Task: estimate the MS1 result for the (10-11) surface of Ti4C (space group R-3m) (10.3 Å film) (remark: doubtful: it includes the strain energy of another functional's geometry).
Answer: surface energy γ 2.2 J/m2

Task: estimate the r2SCAN+SOC result for orthorhombic PtNbSi(010) (space group Pnma) (3.8 Å slab) (remark: doubtful: it includes the strain energy of another functional's geometry).
Answer: surface energy γ 2.3 J/m2

Q: What does r²SCAN give for cubic RbCs$_2$AsF$_6$(110) (space group Fm$\bar{3}$m) (10.0 Å slab)?
A: The surface energy γ is 0.3 J/m2.

Q: What does HSE12 give for tetragonal PtW$_4$Ta$_5$(101) (space group P4/mmm) (12.7 Å slab) (remark: doubtful: it includes the strain energy of another functional's geometry)?
A: The surface energy γ is 3.5 J/m2.

Q: What does AM05 give for orthorhombic Pd$_2$Co(001) (space group Immm) (12.1 Å slab) (remark: doubtful: it includes the strain energy of another functional's geometry)?
A: The surface energy γ is 2.1 J/m2.

Q: What does HISS give for triclinic CoY$_6$Br$_{10}$(010) (space group P$\bar{1}$) (8.0 Å slab) (remark: doubtful: it includes the strain energy of another functional's geometry)?
A: The surface energy γ is 0.1 J/m2.

Task: estimate the HSE06 result for the (10-10) surface of Mg4Au3In (space group R-3m) (5.4 Å film) (remark: doubtful: it includes the strain energy of another functional's geometry).
Answer: surface energy γ 0.8 J/m2

Q: What does MACE-MPA-0 (machine-learned potential) give for the (100) surface of Ag2In2Sn (space group P4/mbm) (8.2 Å film)?
A: The surface energy γ is 0.5 J/m2.

Q: What does PBEsol give for tetragonal InNi$_2$Sc$_2$(100) (space group P4/mbm) (10.6 Å slab)?
A: The surface energy γ is 1.6 J/m2.

Task: estimate the PET-OMAD-S (machine-learned potential) result for orthorhombic RbHS(100) (space group Cmcm) (4.9 Å slab).
Answer: surface energy γ 0.2 J/m2

Task: estimate the PBEsol result for hexagonal GaCuMn(10$\bar{1}$0) (space group P6$_3$/mmc) (10.6 Å slab).
Answer: surface energy γ 1.9 J/m2

Task: estimate the PBEsol result for hexagonal Fe$_2$Ge(10$\bar{1}$0) (space group P$\bar{6}$2m) (22.8 Å slab).
Answer: surface energy γ 2.1 J/m2

Q: What does r²SCAN give for cubic NpAs(001) (space group Fm$\bar{3}$m) (8.6 Å slab)?
A: The surface energy γ is 0.7 J/m2.

Task: estimate the HSE06 result for the (101) surface of BaIn2Te4 (space group P4/nbm) (13.6 Å film).
Answer: surface energy γ 0.4 J/m2

Q: What does PBEsol give for tetragonal AlGa$_2$In$_2$Sb$_5$(100) (space group I$\bar{4}$m2) (4.4 Å slab)?
A: The surface energy γ is 0.4 J/m2.

Task: estimate the HSE12 result for hexagonal Zr$_8$Sc(10$\bar{1}$0) (space group P6/mmm) (7.4 Å slab) (remark: doubtful: it includes the strain energy of another functional's geometry).
Answer: surface energy γ 2.2 J/m2